C16H12CdN10S2 [P-1, no. 2]
functional: r2SCAN+rVV10
electron band mass: 5.60 m_e

NaCd4As3 (sodium cadmium arsenide) [R-3m, no. 166]
functional: r²SCAN
occupation n_4d per Cd atom: 10
barycentre of the filled part of the Cd 4d band referenced to the Fermi energy: -9.01 eV
occupation n_4s per As atom: 1.8
barycentre of the filled part of the As 4s band referenced to the Fermi energy: -10.77 eV
occupation n_4p per As atom: 4.6
barycentre of the filled part of the As 4p band referenced to the Fermi energy: -2.45 eV